Calculated properties

Calculations on CuHg₂AlTe₄ (I4̄, no. 82) (temperature: 600, bands: hse06, carriers: electrons, doping: 19) with r2SCAN's bands fitted to HSE06's (with spin-orbit coupling) yield a HSE06 band gap of the underlying bands, including spin–orbit coupling of 0.80 eV.
With r2SCAN's bands fitted to HSE06's (with spin-orbit coupling), we obtain for Cu₂MgSiTe₄ (I4̄2m, no. 121) a HSE06 band gap of the underlying bands, including spin–orbit coupling of 1.45 eV.
With r2SCAN's bands fitted to HSE06's (with spin-orbit coupling), we obtain for Sc₂Se₂S (Fddd, no. 70) (temperature: 600, bands: hse06, carriers: electrons, doping: 19) a HSE06 band gap of the underlying bands, including spin–orbit coupling of 1.43 eV.
With r2SCAN's bands fitted to HSE06's (with spin-orbit coupling), we obtain for Na₃InO₃ (P2₁/c, no. 14) (temperature: 900, bands: hse06, carriers: electrons, doping: 19) a HSE06 band gap of the underlying bands, including spin–orbit coupling of 3.12 eV.
With r2SCAN's bands fitted to HSE06's (with spin-orbit coupling), we obtain for CuAlTeS (Cc, no. 9) a HSE06 band gap of the underlying bands, including spin–orbit coupling of 2.45 eV.
With r2SCAN's bands fitted to HSE06's (with spin-orbit coupling), we obtain for CsZn4P3 (P4/mmm) a HSE06 band gap of the underlying bands, including spin–orbit coupling of 0.87 eV.
Calculations on cubic CdSe (F4̄3m, no. 216) with r2SCAN's bands fitted to HSE06's (with spin-orbit coupling) yield a HSE06 band gap of the underlying bands, including spin–orbit coupling of 1.39 eV.
With r2SCAN's bands fitted to HSE06's (with spin-orbit coupling), we obtain for ordered ZnGe₀.₅Si₀.₅As₂ (I4̄, no. 82) a HSE06 band gap of the underlying bands, including spin–orbit coupling of 1.33 eV.
With r2SCAN's bands fitted to HSE06's (with spin-orbit coupling), we obtain for BaCuScTe₃ (Cmcm, no. 63) a HSE06 band gap of the underlying bands, including spin–orbit coupling of 0.60 eV.
With r2SCAN's bands fitted to HSE06's (with spin-orbit coupling), we obtain for zircon-type LuVO4 (I41/amd) a HSE06 band gap of the underlying bands, including spin–orbit coupling of 4.48 eV.
With r2SCAN's bands fitted to HSE06's (with spin-orbit coupling), we obtain for stannite-type Ag₂ZnSnS₄ a HSE06 band gap of the underlying bands, including spin–orbit coupling of 1.33 eV.
With r2SCAN's bands fitted to HSE06's (with spin-orbit coupling), we obtain for MgBe₂Se₃ (Cc, no. 9) a HSE06 band gap of the underlying bands, including spin–orbit coupling of 3.41 eV.
Calculations on ordered ZnSe₀.₇₅S₀.₂₅ (I4̄2m, no. 121) (temperature: 600, bands: hse06, carriers: holes, doping: 19) with r2SCAN's bands fitted to HSE06's (with spin-orbit coupling) yield a HSE06 band gap of the underlying bands, including spin–orbit coupling of 2.56 eV.
Calculations on BiRhTe (P2₁3, no. 198) with r2SCAN's bands fitted to HSE06's (with spin-orbit coupling) yield a HSE06 band gap of the underlying bands, including spin–orbit coupling of 0.28 eV.
With r2SCAN's bands fitted to HSE06's (with spin-orbit coupling), we obtain for GaOF (Pmn21) a HSE06 band gap of the underlying bands, including spin–orbit coupling of 4.15 eV.
Calculations on ordered CdTe₀.₂Se₀.₈ (P3m1, no. 156) with r2SCAN's bands fitted to HSE06's (with spin-orbit coupling) yield a HSE06 band gap of the underlying bands, including spin–orbit coupling of 0.58 eV.
Calculations on (C₅H₅NBr)(BF₄) (C2/c, no. 15) with r2SCAN's bands fitted to HSE06's (with spin-orbit coupling) yield a HSE06 band gap of the underlying bands, including spin–orbit coupling of 4.77 eV.